First-principles data

* monoclinic NbSi4W(100) surface (C2/m), 8.0 Å film: PBEsol density of states within about 0.2 eV of the Fermi level 0.604 states/eV per atom
* cuprostibite (dicopper antimonide), (001) surface plane, 6.1 Å film: PBE (remark: doubtful) density of states within about 0.2 eV of the Fermi level 0.375 states/eV per atom
* monoclinic ordered In0.5Ga0.5N (Cm): PET-OMAD-S (machine-learned potential) volume 13.4 Å³ per atom
* wurtzite SnC (P63mc): SevenNet-l3i5 (machine-learned potential) highest zone-centre vibration of the computed cell 615.1 cm⁻¹